First-principles data

Formula & Symmetry & Case & Theory & Electronic density of states at the Fermi energy, N(EF) [states/(eV atom)] \\
\hline
Cu & Fm-3m & unsupported Ø 0.85 nm nanowire with [111] axial orientation, made, 31-atom repeat unit & r2SCAN & 0.457 \\
RhAl & Pm-3m & unsupported Ø 1.16 nm nanowire with [100] axial orientation, made, Al12Rh12 per period, 24 atoms in total & RPBE on rescaled r2SCAN geometries & 0.432 \\
TiSi2 & Cmcm & unsupported Ø 0.55 nm nanowire with [001] axial orientation, made, Ti2Si4 per period, 6 atoms in total & PBEsol on rescaled r2SCAN geometries & 0.584 \\
Al3Nb & I4/mmm & Nb randomly substituted for Al, D0₂₂-type, defect concentration 8% on the aluminum sublattice, 6.2 per 100 sites overall & PBEsol & 0.33 \\
Ni2Al3 & P-3m1 & Ni randomly substituted for Al, concentration 20% on the aluminum sublattice, 12.0 per 100 sites overall & r2SCAN on PBEsol geometries & 0.52 \\
Ir & Fm-3m & freestanding 0.67-nm-thick (111)-oriented thin film, 3 ML thick & PBEsol + non-self-consistent spin-orbit coupling on rescaled r2SCAN geometries & 1.41 \\
TaAs & I41md & unsupported Ø 0.8 nm nanowire with [100] axial orientation, made, Ta5As5 per period, 10 atoms in total & PBEsol on rescaled r2SCAN geometries & 0.154 \\
RuSi & Pm-3m & randomly placed Ru atoms on Si sites, 2.8 per 100 lattice sites, or 6% of the Si sites & PBEsol & 0.25 \\